Simulation summary

Task: estimate the DFT-r2SCAN result for Ir migration by the vacancy mechanism in WC (P-6m2) (on W's site, paired with a vacancy of W).
Answer: net atomic charge of Ir from Bader analysis, lowest-energy state 0.32 e, m_Ir, lowest-energy state 0 Bohr magnetons, defect relaxation volume in the ground state -3.3 Å³ and closest Ir-C contact in the lowest-energy structure 2.20 angstrom

Task: estimate the r2SCAN with a full core hole result for an O atom (of a hydroxyl; neighbours Ga at 1.91 Å (which has 4 O), Ga at 2.05 Å (6 O), Ga at 2.30 Å (6 O); H at 0.976 Å; 0.98 Å from the defect) at interstitial H (charge +1; as a hydroxyl; nearest metals Ga at 2.3 Å, Ga at 2.4 Å, Ga at 2.7 Å, Ga at 2.7 Å and Ga at 3.0 Å) in a-Ga2O3 (1 eV broadening, energy scale calibrated to ZnO's measured peak) (remark: not checked against measurements; a learned potential made the glass).
Answer: O K-edge σ_abs at peak 1 of 2 1.83 Mb and maximum cross-section σ_max of O K-edge absorption peak 2 of 2 1.18 Mb

Q: What does HISS give for W on Si's site near the interface of pseudomorphic Si0.75Ge0.25 on Si(001) (2.0 Å into the Si from interface 1, at a site bonded to 4 Si) (remark: one site in one model; shallow levels aren't counted)?
A: The thermodynamically stable charge state for E_F at the Si0.75Ge0.25 valence band maximum is 0.00 e and the q (E_F at Si0.75Ge0.25 CBM) is -1 e.

Task: estimate the RPBE ΔSCF on r2SCAN+rVV10 geometries result for a surface W atom (bonded to 10 W, and to Cl of the adsorbate; level with the adsorbate-free surface's top heavy atom; one of 3 alike) beside intact adsorbed SiCl4 on bare W(110) surface (coverage 0.88 per nm²) (remark: its lab check passed, but had no case like this; at best metastable, as a reacted form is lower).
Answer: BE(W 4f7/2) relative to the Fermi edge with single-line experimental calibration 31.22 eV and binding energy offset of the tungsten 4f7/2 photoemission peak from the substrate's own peak -0.17 eV

Task: estimate the DFT-r2SCAN result for B incorporated on the C sublattice paired with Mg incorporated on the Si sublattice (B_C–Mg_Si) in 4H-silicon carbide (P63mc, No. 186) (on the quasi-cubic site of C and the quasi-cubic site of Si, net spin 2 μB at charge +1 and 1 μB at charge 0, in a metastable form at charge 0) (remark: one charge is never the lowest (negative U); such energies were too low in their lab check).
Answer: E_em for electron capture at q = +1 (vertical, if radiative) 0.30 eV, Franck-Condon photoionization energy for electron release from charge 0 0.97 eV, vertical optical emission energy, defect to valence band, charge 0 before capture 1.63 eV and vertical excitation energy from the VBM to the defect level, initial charge state +1 2.31 eV

Task: estimate the r2SCAN ΔSCF on r2SCAN+rVV10 geometries result for an O atom (bonded to H and C; donating an H bond to O) of intact adsorbed acetic acid on amorphous Ta2O5 with 4.7 OH groups/nm² (coverage 0.79 per nm²) (remark: its lab check passed, but had no case like this; one small patch, and a learned potential made the glass; the surface is metastable, as it has a lower form; at best metastable, as a reacted form is lower).
Answer: BE(O 1s) relative to E_vac of the surface prior to adsorption (single-line experimental calibration) 538.66 eV, binding energy offset of the oxygen 1s photoemission peak from the substrate's own peak 3.43 eV, initial-state term of ΔE_B(O 1s) relative to the substrate line 1.79 eV and relaxation contribution to the O 1s chemical shift with respect to the substrate peak 1.64 eV

Task: estimate the HSE06 on r2SCAN geometries result for an O atom (bonded to 2 Ga and 2 Zn; 3.09 Å from the defect) at interstitial H (charge +1; as a hydroxyl; nearest metals Ga at 2.4 Å, Zn at 2.5 Å, Ga at 2.5 Å, Ga at 2.6 Å and Zn at 3.3 Å) in Ga-Zn-O in the amorphous phase (Ga:Zn at. ratio 2:1) (remark: such values missed their lab check; a learned potential made the glass; the sign means little, as η is near 1).
Answer: ¹⁷O C_Q 3.34 MHz

Task: estimate the rev-vdW-DF2 result for the reaction (MeCp)* → cyclo[C(CH2)CHCHCHCH]* + H* on Rh(100) (remark: not checked against measurements).
Answer: reaction energy E_rxn, non-interacting separate adsorbates -0.33 eV

Task: estimate the r2SCAN+rVV10 result for the reaction P-O + CH3OH → P-OCH3 + H-O of one molecule with one P-O bond in phosphorus-doped oxide (PSG) with 1 P per 8 Si (Si32P4O74 cell) (at one 1.59 Å bond picked for a low product, with the attacked P bonded to 4 O, and the leaving O to 2 P at an angle of 132° to the bond) (remark: the glass is a bond-switching model).
Answer: change in zero-point energy on forming the prereaction complex from the gas-phase molecule and the empty glass 0.11 eV and ZPE correction to ΔE_rxn (relative to the separated gas molecule and glass) 0.06 eV

Q: What does DFT-HSE06 give for Mn on Ti's site in tetragonal SrTiO3 (I4/mcm) (charge 0, spin 3/2, about C1 symmetry, nucleus: O with 1 Ti at 1.92 Å, 1 Mn at 1.95 Å and 2 Sr at 2.66 to 2.69 Å, 1.95 Å from the atom with the most spin) (remark: some of the distortion may be the host's own; its structure isn't quite that of the measured centre)?
A: The smallest-magnitude principal value of the ¹⁷O hyperfine tensor is -1.21 MHz, the ¹⁷O principal hyperfine coupling constant (middle by magnitude) is -1.31 MHz, the ¹⁷O principal hyperfine coupling constant (largest in magnitude) is 4.66 MHz and the core-polarization contribution to the ¹⁷O isotropic hyperfine coupling constant is -0.12 MHz.

Task: estimate the rev-vdW-DF2 result for atomic I adsorbed on Ni/Si-terminated NiSi(111) precovered with 1.9 (EtCp) per nm² (1.54 nm² cell).
Answer: net adsorbate charge (Bader partitioning of the electron density) -0.48 e, Δφ on adsorption 0.19 eV and harmonic ν_max of the adsorbate 121 1/cm

Task: estimate the DFT-HSE06 result for V_As near the Al2O3/GaAs(001) interface (Ga-terminated GaAs) (1.7 Å into the GaAs from interface 1, the upper cation-terminated (001) face of GaAs against Al2O3, at a site bonded to 4 Ga) (remark: one site in one model; one charge is only metastable; the defect moves or rebonds away from this site; includes a wider rearrangement of the stack; not converged with the cell's size; this method missed its lab check).
Answer: defect level above the GaAs VBM for a change of charge from +3 to +2 with atoms frozen in the initial-state geometry -0.38 eV, lattice relaxation energy following the vertical +3 → +2 transition 0.05 eV and configuration coordinate displacement ΔQ for the +3/+2 transition 1.8 amu^½ Å

Task: estimate the ωB97M-V/C-PCM//B3LYP-D4 result for the aqueous cleavage of the Ge-Ge bond of Ge(OH)3-GeH3 (a cluster model of germanium) by F⁻ with NH4⁺ (3 further explicit waters, etchant at 1 mol/L, its parts already together, associative path) (remark: this method missed its lab check; the change with temperature is unreliable; ωB97M-V's barriers for Ge and SiGe are far above those from measured etch rates).
Answer: log10 of the Eyring rate constant per bond (s⁻¹) at 80 °C and 1 M preassociated etchant -6.9

Task: estimate the r2SCAN on r2SCAN+rVV10 geometries result for a surface Ti atom (bonded to 5 N, and to Zn of the adsorbate; level with the adsorbate-free surface's top heavy atom; one of 2 alike) beside the adsorbed product of the step ZnEt2 → ZnEt* + Et* on bare TiN(100) (coverage 0.86 per nm²) (remark: the product may have lower forms).
Answer: net Bader charge of the titanium atom in the ground state 1.74 e, final-state partial charge on Ti from Bader analysis, including the charge of the core hole 1.36 e and range of initial-state Ti 2p3/2 core-level shifts among like atoms (max − min) 0.24 eV

Q: What does DFT-r2SCAN give for an O atom (bonded to 4 In; to 3 In without the defect; 3.46 Å from the defect) at interstitial H (charge +1; as a hydroxyl; nearest metals Zn at 2.5 Å, Zn at 2.6 Å, Zn at 2.6 Å, In at 2.6 Å and In at 2.8 Å) in amorphous In-Zn oxide (In:Zn = 1:1) (remark: not checked against measurements; a learned potential made the glass; without the cell's charged background, about 0.2 eV higher per unit of positive charge; with the core hole its sign may differ)?
A: The O 1s XPS binding energy shift (initial-state approximation) referenced to the mean of all O sites in the defect-free film is 0.04 eV and the change in the atom's initial-state O 1s binding energy on introducing the defect is 0.17 eV.

Task: estimate the HSE06 ΔSCF on r2SCAN+rVV10 geometries result for a surface Si atom (bonded to 4 N, and to O of the adsorbate; 1.6 Å below the adsorbate-free surface's top heavy atom) beside intact adsorbed MeOH on F- and NH-terminated amorphous Si3N4 (4.3 and 4.3 per nm², respectively) (coverage 0.86 per nm²) (remark: its lab check passed, but had no case like this; one small patch, and a learned potential made the glass; the surface is metastable, as it has a lower form).
Answer: BE(Si 2p3/2) relative to E_vac of the surface prior to adsorption (single-line experimental calibration) 107.22 eV and binding energy offset of the silicon 2p3/2 photoemission peak from the substrate's own peak 0.13 eV